Calculations on vacancy-compensated Ca-doped Pca2₁ HfO2, Ca on 3.12% of cation sites and vacancies on 1.56% of O sites ((111)-oriented film at +2% biaxial strain, single Hf31CaO63 special quasirandom structure) with r²SCAN (remark: not checked against measurements) yield a calculated energy gap (counting any defect levels) of 4.15 eV.
With DFT-LDA, we obtain for cerium-doped tetragonal ZrO2 (space group P42/nmc) with clustered, neighbouring dopants occupying 12.5% of the cation sites (Zr28Ce4O64 periodic cell, no epitaxial constraint, relaxed lattice) (remark: not checked against measurements) a calculated energy gap (counting any defect levels) of 2.42 eV.
With HSE06 on r2SCAN+rVV10 geometries, we obtain for P21/c HfO2 (polar-phase (111) in-plane lattice, ε∥ = 0%, this phase in its lowest-energy epitaxial orientation) (remark: not checked against measurements; the monoclinic phase is strongly distorted) a calculated energy gap of 6.30 eV.
Calculations on NaCl-type AlN with Sc substituting 41.7% of the cations (stress-free, Al28Sc20N48 SQS supercell, one configuration) with r2SCAN+rVV10 (remark: the same calculation in HSE06 missed its lab check) yield a calculated energy gap (counting any defect levels) of 1.45 eV.
With HSE06 on r2SCAN+rVV10 geometries, we obtain for wurtzite AlN doped with 16.7% B on the cation sites ((0001) layer under equibiaxial strain of +2%, one Al40B8N48 special quasi-random cell, domain-wall-free polarity inversion through the h-BN-like layered structure) a calculated energy gap (at the transition state) of 4.34 eV.
With r2SCAN+rVV10, we obtain for the tetragonal P42/nmc phase of Hf0.5Zr0.5O2 with Al (6.25% of cation sites) and Gd (6.25% of cation sites), charge-balanced by vacancies on 3.12% of the O sublattice (stress-free, Hf14Zr14Al2Gd2O62 SQS supercell, one configuration) (remark: not checked against measurements; the tetragonal cell is distorted, and is tetragonal only on average; 4f levels left out) a calculated energy gap (counting any defect levels) of 4.46 eV.
Calculations on the 180° domain wall on (010) in polar orthorhombic (Pca21) Hf0.5Zr0.5O2 (with the tetragonal pattern kept and the polar layers shifted by half a cell, cations ordered in planes that alternate along c, at +1% biaxial strain across the polar axis) with HSE06 on r2SCAN+rVV10 geometries (remark: not checked against measurements) yield a calculated energy gap (of a single domain, on the supercell's k-mesh) of 5.60 eV, a calculated energy gap (with the walls, on the supercell's k-mesh) of 5.56 eV, a valence-band offset relative to a single domain of 0.04 eV and a CBM relative to the single-domain CBM of 0.00 eV.
Calculations on antipolar Pbca-ZrO2 with 3.12% of the host cations replaced by strontium and 1.56% of the oxygen sites left vacant to compensate (lattice-matched to the polar phase's (111) plane under -1% biaxial strain, own minimum-energy orientation, cation disorder from a single Zr31SrO63 SQS) with HSE06 on r2SCAN+rVV10 geometries (remark: not checked against measurements) yield a calculated energy gap (counting any defect levels) of 5.38 eV.
With HSE06 on r2SCAN+rVV10 geometries, we obtain for Pca2_1 HfO2:(Al,Si) with 6.25% Al and 3.12% Si on the cation sublattice and 1.56% charge-compensating V_O on the O sublattice (stress-free, Hf29Al2SiO63 SQS supercell, one configuration) (remark: not checked against measurements) a calculated energy gap (counting any defect levels) of 5.50 eV.
With HSE06 on r2SCAN+rVV10 geometries, we obtain for SrZrO3 (Pnma) a calculated energy gap of 5.35 eV.
Calculations on wurtzite Al0.67Sc0.33N doped with 8.33% Ga on the cation sites ((0001)-oriented film at -2% biaxial strain, single Al28Sc16Ga4N48 special quasirandom structure) with HSE06 on r2SCAN+rVV10 geometries (remark: this method missed its lab check) yield a calculated energy gap (counting any defect levels) of 4.84 eV.
With HSE06 on r2SCAN+rVV10 geometries, we obtain for the tetragonal P42/nmc phase of HfO2 with La (6.25% of cation sites) and Gd (6.25% of cation sites), charge-balanced by vacancies on 3.12% of the O sublattice (stress-free, Hf28La2Gd2O62 SQS supercell, one configuration) (remark: not checked against measurements; the tetragonal cell is distorted, and is tetragonal only on average; 4f levels left out) a calculated energy gap (counting any defect levels) of 5.83 eV.